HfFeGa5 in P4/mmm, #123 was studied in r2SCAN meta-GGA, where its wavenumber of the lowest-lying optical phonon at the Brillouin zone centre (negative if imaginary) equals 99.18 cm-1.

Within r2SCAN meta-GGA, HfAuAl in F-43m (-0.5% biaxial strain in the (001) plane) is found to have a strain energy of 0.670 meV/atom and a ⟨σ_∥⟩ (tension positive) of -1.055 GPa.

Within mBEEF, Ta3In in P4/mmm, #123 (+2.4% (100) biaxial strain) is found to have a density of states within about 0.2 eV of the Fermi energy of 0.542 states/eV per atom, a mean Fermi velocity ⟨v_F⟩ of 3.569 10⁵ m/s, a strain energy of 14.23 meV/atom and a ⟨σ_∥⟩ (tension positive) of 5.255 GPa.

Mn4Rh4BiSb3 in P-43m, #215 was studied in AM05, where its net magnetization equals 1.1 μB/atom.

Within HSE06 hybrid DFT, AgHg2GaS4 in I-42m, #121 (+2% (001) biaxial strain) is found to have a V/N of 24 Å3/atom.

Ca2PtH4 in I4/mmm, #139 was studied in mBEEF (remark: doubtful: the gap is so narrow that the bands may be inverted), where its electron effective mass equals 0.17 mₑ.

AuGeAs2 in C2/m, #12 (+3% biaxial strain in (100), no Poisson relaxation) was studied in r2SCAN meta-GGA, where its calculated bandgap equals 0.0 eV.

Within SevenNet-l3i5 (machine-learned potential), GaPOTeSe2 in P1, #1 is found to have an incompressibility of 15 GPa.